Within r2SCAN+rVV10, Si-substituted HfO2 with the tetragonal P42/nmc structure and an Si cation fraction of 6.25% (zero pressure, one Hf30Si2O64 SQS) (remark: the tetragonal cell is distorted, and is tetragonal only on average) is found to have an effective number of nearest neighbors of Si of 4.0, an average bond distance of Si to its bonded neighbors of 1.672 Å, an effective number of nearest neighbors of Hf of 6.5, an average bond distance of Hf to its bonded neighbors of 2.123 Å, an effective number of nearest neighbors of O of 3.0 and an average bond distance of O to its bonded neighbors of 2.065 Å.